Within DD-RSH-CAM, ZnAlSbTe (space group Cm, monoclinic) is found to have a calculated band gap of 2.09 eV. Within vdW-DF2, the (10-10) face of La3Rh2PtSn3 (space group P-62m, hexagonal) (6.5 Å slab) is found to have a calculated band gap of 0.00 eV. BaMgSeSO8 (space group R3, rhombohedral) was studied in hybrid DFT (HSE06), where its calculated band gap equals 6.46 eV. Within hybrid DFT (HSE06), the (11-20) surface of RbTmO2 (space group R-3m) (3.4 Å film) (remark: doubtful) is found to have a calculated band gap of 3.46 eV. The (100) surface of Rb2PtAs2 (space group Cmcm) (13.2 Å film) was studied in HISS, where its calculated band gap equals 1.04 eV. The (100) surface of Ca2MgO3 (space group Immm) (9.7 Å film) was studied in hybrid DFT (HSE06), where its calculated band gap equals 3.24 eV. The (110) surface of Lu2Zr2O7 (space group C2/m) (10.9 Å film) was studied in hybrid DFT (HSE06), where its calculated band gap equals 5.00 eV. Within HISS, the (110) surface of EuHg (space group Pm-3m) (8.1 Å film) is found to have a calculated band gap of 0.00 eV. Within DFT (r2SCAN), a (100) thin film of FeSb2O6 (around 9 angstroms thick, outermost oxygen swapped out for selenium) is found to have a calculated band gap of 0.00 eV. A (010) thin film of Cr2B (thickness ≈ 7 Å) was studied in hybrid DFT (HSE06), where its calculated band gap equals 0.00 eV. Within HISS, the (001) surface of KAs (space group P212121) (11.5 Å film) is found to have a calculated band gap of 1.48 eV. Within hybrid DFT (HSE06), the (11-20) face of ordered Ga0.8Al0.2P0.2Sb0.8 (space group R3m, rhombohedral) (8.5 Å slab) is found to have a calculated band gap of 1.32 eV. BaPbF6 (space group R-3, rhombohedral) was studied in hybrid DFT (HSE06), where its calculated band gap equals 5.52 eV. The (100) face of TaGeSb (space group P4/nmm, tetragonal) (5.6 Å slab) was studied in DFT (PBEsol), where its calculated band gap equals 0.00 eV. A 2D slab of ordered GeSe0.75Te0.25 (space group P21/m, monoclinic) (thickness 1 layer) was studied in HSE12s, where its calculated band gap equals 1.54 eV. Within hybrid DFT (HSE06), Ag8Cu (space group P-31m) is found to have a calculated band gap of 0.00 eV. Within DFT (r2SCAN), Ta7W (space group P-4m2, tetragonal) is found to have a calculated band gap of 0.00 eV. Within hybrid DFT (HSE06), a (11-20) thin film of Sc2Ag2C (ca. 10 Å thick, in the ordered crystal's own setting, outermost Sc sites occupied by Hf) is found to have a calculated band gap of 0.00 eV. Cd3SnS2TeSe (space group Pmm2, orthorhombic) was studied in hybrid DFT (HSE06), where its calculated band gap equals 0.00 eV. A (001) thin film of Mg2Pd2Ga3 (~12 Å thick, indexed on the ordered crystal's axes) was studied in hybrid DFT (HSE06), where its calculated band gap equals 0.00 eV. The (110) face of ordered MgS0.5Se0.5 (space group I-42d, tetragonal) (8.2 Å slab) was studied in hybrid DFT (HSE06), where its calculated band gap equals 3.91 eV. Zr3Mn2Zn (space group P4/mmm, tetragonal) was studied in DFT (PBEsol), where its calculated band gap equals 0.00 eV. The (100) surface of Sc2BiO (space group P4/nmm) (10.5 Å film) was studied in HSEsol, where its calculated band gap equals 0.00 eV. Within hybrid DFT (HSE06), SrScHfPt2 (space group I-4m2, tetragonal) is found to have a calculated band gap of 0.00 eV. The (11-20) face of Hf2ZrNbN4 (space group P-6m2, hexagonal) (4.6 Å slab) was studied in r2SCAN+SOC, where its calculated band gap equals 0.00 eV. Within DFT (r2SCAN), Ru2Co3Ni2 (space group Cm, monoclinic) is found to have a calculated band gap of 0.00 eV. The (010) surface of RbSbF3Br (space group P-1) (20.4 Å film) was studied in r2SCAN+D4, where its calculated band gap equals 4.29 eV. Within PBEsol+DMFT, the (100) face of TbNi2P2 (space group I4/mmm, tetragonal) (7.7 Å slab) (remark: 4f levels left out) is found to have a calculated band gap of 0.00 eV. Cu2HgSiSeSTe2 (space group Cm, monoclinic) was studied in r2SCAN50, where its calculated band gap equals 3.31 eV. The (110) surface of beta-Co2As2O7 (space group C2/m) (14.9 Å film) was studied in hybrid DFT (HSE06), where its calculated band gap equals 3.68 eV. In experiments on HfO2 (phase not stated), the band gap is 5.8 eV. Within hybrid DFT (HSE06), t-HfO2 is found to have a calculated band gap of 6.36 eV. Within hybrid DFT (HSE06), a (10-10) thin film of HfRhAs (~11 Å thick, indexed on the ordered crystal's axes) is found to have a calculated band gap of 0.00 eV.